Calculated properties

Within r2SCAN, In₅AlP₅As [Cm] is found to have a calculated widest gap near the Fermi level of 1.179 eV and a calculated gap between filled and empty levels of 1.179 eV.

Within r2SCAN, Sn₄GeSiC₂ [Pm] is found to have a density of states within about 0.4 eV of the Fermi level of 0.215 states/eV per atom.

Ni₆SnSe₂ [I4mm] was studied in r2SCAN, where its formation energy equals -0.20 eV/atom.

A neutral Ba vacancy (13-fold site) in Ba3SnO [Imma] (30-atom cell, from the pure elements) was studied in r²SCAN+rVV10, where its formation energy equals 2.13 eV.

The (11-20) surface plane of NaLuSe₂ [R-3m] (t_film = 4.0 Å) was studied in PET-OMAD-S (machine-learned potential), where its surface energy equals 0.49 J/m2.

La₂Pd₄GeAs₃ [C222] was studied in HSE12s, where its density of states within about 0.4 eV of the Fermi level equals 0.337 states/eV per atom.

Nb substituting for Mg in wurtzite MgTe [P63mc] (1 in 24) was studied in r2SCAN, where its lattice constant a equals 4.588 Å, its lattice constant c equals 7.432 Å, its mean distance from the doped site to its 4 nearest neighbours equals 2.833 Å and its change in volume per atom equals 0.166 %.

CoPtNi₂ [I4/mmm] was studied in EAM (force field), where its volume equals 11.6 Å³/atom.

Within vdW-DF-C09, a thin film exposing the (100) face of Y₂Ni₂Sn (film thickness ~7 Å, plane indexed on the ordered lattice, Ir replacing the outermost Ni atoms) is found to have a work function of 2.76 eV.

Within PBEsol, the (100) surface of Ag4Cu3 [I4mm] (5.6 Å film) (remark: doubtful: the cells may differ in a second way, such as a distortion that only some of them made, so their differences needn't come from the stated change) is found to have a work function of 4.55 eV.

Within EAM (force field), Mo₅Ag [P2/m] is found to have a shear modulus (Hill average) of 99.10 GPa, a Young's modulus (Hill average) of 256.2 GPa, a Poisson's ratio (Hill average) of 0.292, a longitudinal speed of sound in a polycrystal of 5.788 km/s, a transverse speed of sound in a polycrystal of 3.135 km/s and an elastic Debye temperature of 412.2 K.

Within r2SCAN, the neutral point defect Va_Te (site 1 of 3) in ordered CdSe₀.₅Te₀.₅ [Pmm2] (24-atom simulation cell) is found to have a mean outward shift of the defect site's first shell of neighbours of -0.336 Å and a largest shift of a host atom of 1.169 Å.

Within optPBE-vdW, PtIn5 [I4/mcm] (remark: doubtful: it includes the strain energy of another functional's geometry) is found to have a formation energy of -0.15 eV/atom.

The point defect Mg_Zn (site 3 of 6) in zinc selenide (ZnSe) [Cm] (1 of 18 replaced) was studied in LDA, where its calculated widest gap near the Fermi level equals 1.097 eV and its calculated gap between filled and empty levels equals 1.097 eV. Experimentally, undoped ZnSe (F-43m) has a band gap of 2.67 eV (300 K, direct).

Within r²SCAN+rVV10, Hf₂TaSe₆ [R-3] is found to have a density of states within about 0.4 eV of the Fermi level of 0.381 states/eV per atom.

Sr₂Ir₃CuGa₄ [P-4m2] was studied in HSE06, where its density of states within about 0.4 eV of the Fermi level equals 0.368 states/eV per atom.

The neutral point defect Va_Al (site 3 of 4) in NbMoCoAl₉ [P312] (36-atom simulation cell) was studied in vdW-DF-C09, where its density of states within about 0.4 eV of the Fermi level equals 0.622 states/eV per atom, its spin polarisation near the Fermi level equals -2.38 %, its net spin moment of the cell equals 1.253 μB and its largest spin moment on one atom equals 0.527 μB.

Within PBEsol, the (11-20) surface plane of Rb₂NaIrCl₆ [P-3m1] (t_film = 10.5 Å) is found to have an electron affinity of 3.57 eV.

Within PET-OMat-S (machine-learned potential), Mn3Fe2Co6Ge [Imm2] is found to have a bulk modulus of 169 GPa.

The neutral point defect Va_Mg in MgRhCu₂ [P4/mmm] (pure-element reservoirs, 32-atom supercell) was studied in r2SCAN, where its formation energy equals 2.70 eV.

Within HISS, the (110) surface plane of WNi₂ [Immm] (t_film = 8.5 Å) is found to have a work function of 5.10 eV.

The (110) surface of Y8C4Bi [C2/m] (3.5 Å film) was studied in optB88-vdW (remark: doubtful: it includes the strain energy of another functional's geometry), where its surface energy equals 1.27 J/m2.

The point defect Pb_In in Yb₂Pd₂In [P4/mbm] (1 of 6 replaced) was studied in r²SCAN-L (remark: doubtful), where its density of states within about 0.4 eV of the Fermi level equals 0.395 states/eV per atom.

A neutral Cu interstitial in MnS2O6F2 [P-3] (33-atom cell) was studied in r²SCAN+rVV10 (remark: doubtful), where its calculated widest gap near the Fermi level equals 3.069 eV and its calculated gap between filled and empty levels equals 0.606 eV.